{"formula": "Zr2GeSiO8", "sg": "P3", "case": "uniaxially strained by -0.75% along [11-20]", "xc": "PBEsol", "theoretical VBM–CBM gap [eV]": 4.72}
{"formula": "In4Ga2As3Sb3", "sg": "Amm2", "xc": "PET-MAD-S 1.6 (machine-learned potential)", "cell volume per atom [A^3/atom]": 24.8}